DFT results

Formula, System, Theory, Remark, "Vacancy-mechanism activation energy referenced to Ni self-diffusion, ΔEm − Eb with Eb positive for attraction [eV]"
Mo on Ni's site in amorphous Ni55W45, mean over sites, RPBE on r2SCAN geometries, the same calculation in r2SCAN missed its lab check; a learned potential made the glass; only 1 site gave a value; sites were chosen for an easy hop of the host's atom, -0.22